DFT results

Calculations on a Zn atom (bonded to 4 O; to 5 O without the defect; 1.73 Å from the defect) at an O vacancy holding one H (charge -1; as H on metal; the missing O was bonded to 2 In and 1 Ga; nearest metals Zn at 1.7 Å, In at 2.0 Å, In at 2.5 Å, Zn at 3.0 Å and Ga at 3.5 Å) in amorphous phase of InGaZnO4 (270 K/ps quench) with r²SCAN (remark: not checked against measurements; a learned potential made the glass; it may ionize in a larger cell; metals trap two of the electrons, and in HSE06 such forms are almost never as stable as charge +1; without the cell's charged background, about 0.2 eV higher per unit of positive charge; with the core hole its sign may differ) yield a Zn 1s binding energy shift in the initial-state approximation, relative to the Zn mean in the pristine film of 0.43 eV and a Zn 1s binding energy shift without final-state effects, relative to the same atom in the absence of the defect of 0.80 eV.